DFT results

Compound & Space group & Case & Functional & Remark & Result & experiment \\
\hline
Rb2PtS2 & Immm & neutral Pt vacancy, 35-atom cell & DFT-PBE & - & mean outward shift of the defect site's first shell of neighbours 0.325 Å; largest shift of a host atom 0.378 Å & - \\
As2 Cu2 Sr1 (100) & I4/mmm, no. 139 & 4.1 Å film & DFT-r2SCAN & - & work function 3.4 eV & - \\
C1 Si4 & C2/m, no. 12 & neutral antisite carbon on the silicon sublattice ($\mathrm{C_{Si}}$) (site 2 of 4), 30-atom cell, Si-rich & revPBE & doubtful: it includes the strain energy of another functional's geometry & defect formation energy -1.4 eV & - \\
Ca1 Hf1 O6 Pb1 Zr1 & R3m, no. 160 & - & MACE-MPA-0 (machine-learned potential) & doubtful: the cell and its end members may not have kept one structure & energy of mixing from Pb2ZrHfO6 and Ca2ZrHfO6 in the R3m structure 4.767 meV/atom & - \\
Nb1 Se2 Te2 W1 & P3m1, no. 156 & substitutional phosphorus on the selenium site ($\mathrm{P_{Se}}$) (next to 3 Nb), 1 in 8 & PBE+D3(BJ) & - & substitution energy 1.1 eV & - \\
Cs1 Rb1 Se4 Te1 & Cm, no. 8 & - & DFT-r2SCAN & - & lattice constant a 11.53 Å; lattice constant b 8.816 Å; lattice constant c 5.359 Å & - \\
N5 Sc4 Y1 & R$\bar{3}$m, no. 166 & neutral vacancy on the scandium sublattice ($\mathrm{V_{Sc}}$) (site 2 of 2), 30-atom cell & vdW-DF2 & doubtful: the moment doesn't fit the electron count, so bands are partly filled on this k-mesh & net spin moment of the cell 1.86 μB; largest spin moment on one atom 0.259 μB & - \\
Ga3PAsSb & P3m1 & - & DFT-r2SCAN & - & density of states within about 0.4 eV of the Fermi level 0.022 states/eV per atom & - \\
As4 Ga3 In1 & Amm2, no. 38 & substitutional tin on the indium site ($\mathrm{Sn_{In}}$), 1 in 4 & PET-OMat-S+D3(BJ) (machine-learned potential) & - & substitution energy 0.4 eV & - \\
Hg1 Se1 Te1 Zn1 (11$\bar{2}$0) & R3m, no. 160 & 8.8 Å film & DFT-PBE & - & calculated band gap 1.1 eV & - \\
body-centered cubic Nb (110) & - & 11.7 Å film & WC & doubtful: it includes the strain energy of another functional's geometry & surface energy 2.4 J/m2 & Nb (Im-3m): mean surface energy = 2.1 J/m² (high temperature, near melting point) \\
Fe1 Pd1 (10$\bar{1}$0) & P6$_{3}$/mmc, no. 194 & 4.6 Å film & PET-OMat-S (machine-learned potential) & - & surface energy 1.5 J/m2 & - \\